Simulation summary

Sn4S5Se3 [Pm], Pm-ordered, unlike-pair fraction 54% | PBE+D3(BJ) | E_rel (reference: Pm ordering, 50% unlike pairs) 0.134 meV/atom
In2SeS [Pm], Pm-ordered, unlike-pair fraction 56% | LDA (remark: doubtful: it includes the strain energy of another functional's geometry) | E_rel (reference: Pm ordering, 50% unlike pairs) -1.027 meV/atom